Computed values

We ran DFT (r2SCAN) on Zr₂IrPt [Pmc2₁, orthorhombic] and found that its average Bader volume of Zr is 13.3 Å³, its average Bader volume of Ir is 24.4 Å³ and its average Bader volume of Pt is 24.1 Å³.